DFT results

| formula | case | theory | remark | wavenumber of the soft transverse optical phonon polarised along a [cm^-1] | polar soft-mode frequency ωSM along b [cm^-1] | wavenumber of the soft transverse optical phonon polarised along c [cm^-1] | soft-mode fraction of the ionic dielectric tensor component ε_ion,aa | fraction of the b-axis ionic permittivity due to the soft mode | relative weight of the soft mode in the phonon part of the permittivity (E ∥ c) |
|---|---|---|---|---|---|---|---|---|---|
| (110) SrTiO3/CaHfO3 perovskite SL | 1 and 1 cation planes in turn, stress-free, space group Ccc2, pseudocubic axes a ≤ b | r²SCAN+rVV10 | this method missed its lab check; the cell is polar, so this may be a frozen ferroelectric's response; omits the quantum motion that keeps real SrTiO3 non-polar | 100 | 100 | 174 | 0.12 | 0.12 | 0.10 |